With PBEsol, we obtain for the Ni_Al defect in zinc-blende AlN (1 in 27) a substitutional energy of 5.16 eV.